Simulation summary

compound & case & theory & total spin-up minus spin-down population of the C atoms [electrons] & total spin-up minus spin-down population of the O atoms [electrons] & total spin-up minus spin-down population of the Si atoms [electrons] \\
\hline
4H-silicon carbide & oxygen-for-carbon substitution paired with a carbon vacancy defect (OC–VC), 4H polytype, charge +1, spin 1/2, on the hexagonal site of C and the quasi-cubic site of C, about Cs symmetry & DFT-HSE06 & 0.34 & 0.00 & 0.66 \\